r²SCAN+rVV10 gives the etch step (*Ge)2(*GeH)GeF + H2O(g) → (*Ge)2GeF(OH) + *GeH2 (H2O breaking the Ge-Ge dimer bond) on H-Ge(100) surface (2×1, 1 H on each dimer atom) (in-plane cell area of 1.28 nm²) (remark: not checked against measurements) an E_ads = E(surface + reactant) − E(surface) − E(reactant) of -0.39 eV and a reaction energy from separated reactants to product of -0.30 eV.
RPBE//r²SCAN+rVV10 predicts that the reaction N-H* + AlCl3 → N-AlCl2* + HCl (first ligand exchange) on β-Si₃N₄ (0001) surface with NH₂ and NH densities of 6.0 and 6.0 nm⁻², respectively (surface supercell of 1.50 nm²) (remark: not checked against measurements) has an adsorption energy before reaction, E(adsorbed) − E(separated) of -1.35 eV, an overall reaction energy, from separated reactants to separated products of 0.09 eV, an energy of reaction from isolated reactants to isolated products, at the best site identified of 0.10 eV, an energy of the adsorbed products relative to the separated reactants, before desorption of 0.00 eV and a desorption energy of the gaseous product of 0.09 eV.